With HSE06 with spin–orbit coupling, we obtain for the junction between Al0.125Ga0.875As and In0.6875Ga0.3125As0.5P0.5, pseudomorphic on GaAs(001) a barrier height for electrons going from the first layer to the second layer of -0.346 eV, a barrier height for holes going from the first layer to the second layer of -0.0306 eV, a theoretical band gap E_g of the first layer of 1.44 eV and a theoretical band gap E_g of the second layer of 1.06 eV.
With HSE06 with spin–orbit coupling, we obtain for the junction between Zn0.625Mg0.375S0.9375Te0.0625 and Al0.0625Ga0.9375As, pseudomorphic on GaAs(110) (remark: this method failed a lab check: barrier for electrons) a barrier height for electrons going from the first layer to the second layer of -0.0728 eV.
Calculations on Hg0.125Cd0.875Se0.125Te0.875/Hg0.3125Mg0.6875Te on Zn0.1875Cd0.8125Te(001) with HSE06 with spin–orbit coupling yield a barrier height for electrons going from the first layer to the second layer of 0.411 eV, a barrier height for holes going from the first layer to the second layer of 0.264 eV, a theoretical band gap E_g of the first layer of 0.937 eV and a theoretical band gap E_g of the second layer of 1.61 eV.
With HSE06 with spin–orbit coupling, we obtain for the junction between AlAs0.4375Sb0.5625 and Al0.75Ga0.25As0.75Sb0.25, pseudomorphic on InP(110) a barrier height for electrons going from the first layer to the second layer of 0.0533 eV, a barrier height for holes going from the first layer to the second layer of 0.112 eV, a theoretical band gap E_g of the first layer of 1.40 eV and a theoretical band gap E_g of the second layer of 1.56 eV.
With HSE06 with spin–orbit coupling, we obtain for the junction between ZnO and Mg0.3125Zn0.6875O, pseudomorphic on GaN(0001) a barrier height for electrons going from the first layer to the second layer of 0.417 eV, a theoretical band gap E_g of the first layer of 2.46 eV and a theoretical band gap E_g of the second layer of 3.14 eV.
Calculations on β-AlIn0.5Ga0.5O3/β-Al0.5In0.5GaO3 on β-Ga2O3(001) with a dielectric-dependent hybrid with spin–orbit coupling yield a barrier height for electrons going from the first layer to the second layer of -0.172 eV, a theoretical band gap E_g of the first layer of 5.14 eV and a theoretical band gap E_g of the second layer of 4.81 eV.
With HSE06 with spin–orbit coupling, we obtain for the junction between AlAs and AlP, pseudomorphic on GaAs0.4375P0.5625(110) a barrier height for electrons going from the first layer to the second layer of -0.114 eV, a barrier height for holes going from the first layer to the second layer of 0.647 eV, a theoretical band gap E_g of the first layer of 1.65 eV and a theoretical band gap E_g of the second layer of 2.18 eV.
Experimentally, the interface of GaSb with AlSb has a conduction band offset of 0.487 eV (AlSb's edge is the higher, 300 K) and a valence band offset of 0.4 eV (in size). Calculations on GaSb/AlSb on In0.75Ga0.25As(001) with HSE06 with spin–orbit coupling yield a barrier height for electrons going from the first layer to the second layer of 0.0895 eV, a barrier height for holes going from the first layer to the second layer of 0.458 eV, a theoretical band gap E_g of the first layer of 0.690 eV and a theoretical band gap E_g of the second layer of 1.24 eV.
Calculations on the junction between MgSe and CdS, pseudomorphic on InP(001) with HSE06 with spin–orbit coupling yield a barrier height for electrons going from the first layer to the second layer of -1.23 eV, a barrier height for holes going from the first layer to the second layer of -0.201 eV, a theoretical band gap E_g of the first layer of 3.52 eV and a theoretical band gap E_g of the second layer of 2.09 eV.
Calculations on the junction between Al0.6875Ga0.3125As0.5625P0.4375 and Al0.1875Ga0.8125As0.125P0.875, pseudomorphic on GaAs(001) with HSE06 with spin–orbit coupling yield a barrier height for electrons going from the first layer to the second layer of -0.0161 eV, a barrier height for holes going from the first layer to the second layer of -0.179 eV, a theoretical band gap E_g of the first layer of 1.89 eV and a theoretical band gap E_g of the second layer of 1.69 eV.
With a dielectric-dependent hybrid with spin–orbit coupling, we obtain for the junction between β-Ga2O3 and β-AlGaO3, pseudomorphic on β-AlIn0.25Ga0.75O3(−201) a barrier height for electrons going from the first layer to the second layer of 0.855 eV, a theoretical band gap E_g of the first layer of 5.10 eV and a theoretical band gap E_g of the second layer of 6.12 eV.
With HSE06 with spin–orbit coupling, we obtain for the junction between InAs and In0.5625Al0.4375As0.375Sb0.625, pseudomorphic on GaSb(110) a barrier height for electrons going from the first layer to the second layer of 0.953 eV, a barrier height for holes going from the first layer to the second layer of -0.328 eV, a theoretical band gap E_g of the first layer of 0.253 eV and a theoretical band gap E_g of the second layer of 0.878 eV.
With HSE06 with spin–orbit coupling, we obtain for the junction between AlP0.3125Sb0.6875 and In0.625Al0.375As, pseudomorphic on In0.625Al0.375As(001) a barrier height for electrons going from the first layer to the second layer of -0.529 eV, a barrier height for holes going from the first layer to the second layer of 0.301 eV, a theoretical band gap E_g of the first layer of 1.36 eV and a theoretical band gap E_g of the second layer of 1.13 eV.
Calculations on the junction between ZnSe and Zn0.4375Mg0.5625S0.6875Te0.3125, pseudomorphic on Zn0.25Mg0.75S(110) with HSE06 with spin–orbit coupling yield a barrier height for electrons going from the first layer to the second layer of 0.207 eV, a barrier height for holes going from the first layer to the second layer of -0.122 eV, a theoretical band gap E_g of the first layer of 2.34 eV and a theoretical band gap E_g of the second layer of 2.43 eV.
When the interface of InP with InAs is measured, the conduction band offset is 0.5 eV (InP's edge is the higher). With HSE06 with spin–orbit coupling, we obtain for the junction between InP and InAs, pseudomorphic on GaAs0.3125Sb0.6875(001) a barrier height for electrons going from the first layer to the second layer of -0.480 eV, a barrier height for holes going from the first layer to the second layer of -0.441 eV, a theoretical band gap E_g of the first layer of 1.24 eV and a theoretical band gap E_g of the second layer of 0.317 eV.
With HSE06 with spin–orbit coupling, we obtain for the junction between In0.25Ga0.75Sb and GaSb, pseudomorphic on In0.125Al0.875Sb(001) a barrier height for electrons going from the first layer to the second layer of 0.0862 eV, a barrier height for holes going from the first layer to the second layer of -0.0397 eV, a theoretical band gap E_g of the first layer of 0.323 eV and a theoretical band gap E_g of the second layer of 0.369 eV.